Simulation summary

W2Al4Si [No. 12], (114) face by r²SCAN => surface energy σ 1.92 J m⁻²